crystal & method & remark & E(substitutional H) − E(most stable H state there) [eV] & interstitial H energy relative to the most stable H site there [eV] \\
\hline
H diffusion along the Σ5(210)[001] STGB in fcc Rh & r2SCAN & this method missed its lab check & 1.03 & 0.00 \\